Q: What does HSE06 give for NbW$_{3}$CoNi$_{3}$Ge$_{4}$ in Pm, monoclinic?
A: The DOS within ~0.4 eV of E$_{F}$ is 0.346 states/eV per atom and the mixing energy relative to NbW$_{3}$Ni$_{4}$Ge$_{4}$ and NbW$_{3}$Co$_{4}$Ge$_{4}$ in the Pm structure is 11.07 meV atom⁻¹.

Task: estimate the LDA result for LaY$_{3}$As$_{4}$ in Cmmm, orthorhombic.
Answer: DOS within ~0.4 eV of E$_{F}$ 0.133 states/eV per atom

Task: estimate the LDA result for Ni substituting for Mn in Mn2ZnGa in Fm-3m (1 in 16).
Answer: DOS within ~0.4 eV of E$_{F}$ 0.758 states/eV per atom, spin polarization near the Fermi level -51.15 %, total spin magnetic moment of the cell 32.9 Bohr magnetons and maximum site-projected spin moment 2.417 Bohr magnetons

Q: What does r²SCAN give for a neutral O vacancy in Sr3AlO in Pm-3m (40-atom cell)?
A: The DOS within ~0.4 eV of E$_{F}$ is 0.685 states/eV per atom.

Task: estimate the LDA result for a neutral Ga-on-Mg antisite defect (GaMg) in MgLaCuGa in F$\bar{4}$3m, cubic (periodic cell with 32 atoms).
Answer: DOS within ~0.4 eV of E$_{F}$ 0.425 states/eV per atom

Task: estimate the LDA result for a neutral Ir vacancy defect (VIr) (site 1 of 2) in CrIr$_{2}$Rh in I$\bar{4}$m2, tetragonal (periodic cell with 32 atoms).
Answer: DOS within ~0.4 eV of E$_{F}$ 1.020 states/eV per atom, spin polarization near the Fermi level 15.81 % and maximum site-projected spin moment 1.303 Bohr magnetons

Q: What does r²SCAN+SOC give for In-site Zn (ZnIn) (site 4 of 4) in AuAgIn in P3m1, trigonal (on 1 of 16 sublattice sites)?
A: The DOS within ~0.4 eV of E$_{F}$ is 0.287 states/eV per atom.

Q: What does r²SCAN give for a neutral Rh vacancy defect (VRh) (site 1 of 3) in Rh$_{5}$NiAl$_{4}$ in P4/mmm, tetragonal (periodic cell with 40 atoms)?
A: The DOS within ~0.4 eV of E$_{F}$ is 0.426 states/eV per atom, the spin polarization near the Fermi level is -37.83 %, the total spin magnetic moment of the cell is 7.182 Bohr magnetons and the maximum site-projected spin moment is 1.117 Bohr magnetons.

Q: What does HSE06 give for Si substituting for As (site 1 of 3) in Mo4As3P in Pm (1 in 12)?
A: The DOS within ~0.4 eV of E$_{F}$ is 0.387 states/eV per atom.

Q: What does PBEsol give for Mg-site Cu (CuMg) in antifluorite Mg$_{2}$Pb (on 1 of 16 sublattice sites)?
A: The DOS within ~0.4 eV of E$_{F}$ is 0.173 states/eV per atom.

Task: estimate the r²SCAN result for ordered Hf$_{0.125}$Ti$_{0.875}$S in P$\bar{6}$m2, hexagonal.
Answer: DOS within ~0.4 eV of E$_{F}$ 0.244 states/eV per atom and mixing energy relative to TiS and HfS in the P$\bar{6}$m2 structure 4.197 meV atom⁻¹

Q: What does vdW-DF3-opt2 give for Sn7Ge4Si3 in Cm?
A: The DOS within ~0.4 eV of E$_{F}$ is 0.123 states/eV per atom.

Q: What does r²SCAN give for Fe-site Mo (MoFe) (site 1 of 4) in Fe$_{13}$Ge$_{3}$ in Pm$\bar{3}$m, cubic (on 1 of 26 sublattice sites)?
A: The DOS within ~0.4 eV of E$_{F}$ is 0.704 states/eV per atom, the spin polarization near the Fermi level is -38.57 %, the total spin magnetic moment of the cell is 57.65 Bohr magnetons and the maximum site-projected spin moment is 2.791 Bohr magnetons.

Q: What does HSE12s give for Hf$_{2}$TaS$_{5}$Te in P3m1, trigonal?
A: The DOS within ~0.4 eV of E$_{F}$ is 0.278 states/eV per atom.

Task: estimate the HSE06 result for Se-site Cl (ClSe) (next to 1 Mg and 3 Sc) in MgYSc$_{4}$Se$_{8}$ in R3m, rhombohedral (on 1 of 16 sublattice sites).
Answer: DOS within ~0.4 eV of E$_{F}$ 0.313 states/eV per atom

Q: What does HISS give for In-site Cd (CdIn) in Ta$_{3}$In in Pm$\bar{3}$n, cubic (on 1 of 8 sublattice sites)?
A: The DOS within ~0.4 eV of E$_{F}$ is 0.908 states/eV per atom.

Q: What does mBEEF give for a neutral In-on-Mg antisite defect (InMg) (next to 12 Mg) in Mg$_{7}$In in C2/m, monoclinic (periodic cell with 32 atoms)?
A: The DOS within ~0.4 eV of E$_{F}$ is 0.406 states/eV per atom.

Q: What does r²SCAN give for Ru-site Zr (ZrRu) in Ru$_{2}$B$_{3}$ in P6$_{3}$/mmc, hexagonal (on 1 of 16 sublattice sites)?
A: The DOS within ~0.4 eV of E$_{F}$ is 0.219 states/eV per atom.

Q: What does HSE06 give for Sb-site Bi (BiSb) (next to 3 Pt and 1 Sb) in IrPt$_{3}$Sb$_{8}$ in R$\bar{3}$, rhombohedral (with 12.5% bismuth) (remark: doubtful)?
A: The DOS within ~0.4 eV of E$_{F}$ is 0.340 states/eV per atom.

Q: What does HSE06 give for Au-site Cu (CuAu) (4-fold site) in La$_{2}$PdAu$_{3}$Ge$_{4}$ in C222, orthorhombic (on 1 of 9 sublattice sites)?
A: The DOS within ~0.4 eV of E$_{F}$ is 0.333 states/eV per atom.

Task: estimate the BEEF-vdW result for Mg substituting for Ge in Cr3Ge in Pm-3n (1 in 8).
Answer: DOS within ~0.4 eV of E$_{F}$ 0.783 states/eV per atom

Q: What does r²SCAN give for a neutral N vacancy defect (VN) (site 1 of 3) in Ta$_{6}$Nb$_{2}$CN$_{3}$ in P2/m, monoclinic (periodic cell with 24 atoms)?
A: The DOS within ~0.4 eV of E$_{F}$ is 0.489 states/eV per atom.

Q: What does PBEsol give for Co-site Pt (PtCo) (10-fold site) in Co$_{2}$Ni$_{2}$GeSi$_{3}$ in Pm, monoclinic (on 1 of 8 sublattice sites)?
A: The DOS within ~0.4 eV of E$_{F}$ is 0.340 states/eV per atom.

Q: What does r²SCAN give for KRbPt$_{2}$F$_{12}$ in R$\bar{3}$m, rhombohedral?
A: The DOS within ~0.4 eV of E$_{F}$ is 0.923 states/eV per atom and the mixing energy relative to RbPtF$_{6}$ and KPtF$_{6}$ in the R$\bar{3}$m structure is 0.701 meV atom⁻¹.

Task: estimate the HSE06 result for a neutral B-on-Zn antisite in ZnB2CrO6 in R-3 (40-atom cell).
Answer: DOS within ~0.4 eV of E$_{F}$ 0.009 states/eV per atom, total spin magnetic moment of the cell 9 Bohr magnetons and maximum site-projected spin moment 2.562 Bohr magnetons

Q: What does MS1 give for La$_{12}$Y$_{3}$Sc in P4/mmm, tetragonal?
A: The DOS within ~0.4 eV of E$_{F}$ is 1.431 states/eV per atom.

Task: estimate the HSEsol result for a substitutional Ir atom (IrAu) in Au (on 1 of 27 sublattice sites) (remark: doubtful).
Answer: DOS within ~0.4 eV of E$_{F}$ 0.210 states/eV per atom

Q: What does r²SCAN give for Fe-site Co (CoFe) in Zr$_{3}$FeN in Cmcm, orthorhombic (on 1 of 6 sublattice sites)?
A: The DOS within ~0.4 eV of E$_{F}$ is 0.711 states/eV per atom, the spin polarization near the Fermi level is -11.57 % and the total spin magnetic moment of the cell is 5.332 Bohr magnetons.

Q: What does r²SCAN give for a neutral Zn vacancy (site 3 of 3) in Ir6Zn5Ge in Cmmm (36-atom cell)?
A: The DOS within ~0.4 eV of E$_{F}$ is 0.584 states/eV per atom.

Q: What does HSE06 give for Mg$_{4}$PtSn in R$\bar{3}$m, rhombohedral?
A: The DOS within ~0.4 eV of E$_{F}$ is 0.345 states/eV per atom.

Q: What does r²SCAN give for Ca2CdAuZn4 in Pm?
A: The DOS within ~0.4 eV of E$_{F}$ is 0.493 states/eV per atom and the mixing energy relative to CaAuZn$_{2}$ and CaCdZn$_{2}$ in the Cmcm structure is 15.31 meV atom⁻¹.

Q: What does HSE06 give for Zr$_{10}$Si$_{7}$ in P$\bar{3}$1m, trigonal?
A: The DOS within ~0.4 eV of E$_{F}$ is 0.442 states/eV per atom.